Formula; Symmetry; Case; Method; Remark; Result
hexagonal VSi₂; P6₂22, no. 180; interstitial O (Oᵢ), at 1 bar O₂, assuming no compound formation; RPBE on rescaled r2SCAN geometries; not checked against measurements; "log10 of the solubility in O atoms per host atom (100 °C) -12.9; log10 of the solubility in O atoms per host atom (400 °C) -9.2; log10 of the solubility in O atoms per host atom (800 °C) -7.4"
cubic PtAl₂; Fm3̄m, no. 225; interstitial O (Oᵢ), in equilibrium with H₂O and H₂ at 1 bar each, compound phases excluded; PBEsol on rescaled r2SCAN geometries; "not checked against measurements; the lowest interstitial has a host atom off its site, which may take a high barrier to reach; in the undisturbed crystal it would dissolve less, bind to vacancies more strongly and perhaps move faster; beyond the dilute limit, so only a formal value"; "log10 of the solubility in O atoms per host atom (400 °C) -1.9; log10 of the solubility in O atoms per host atom (800 °C) -1.2"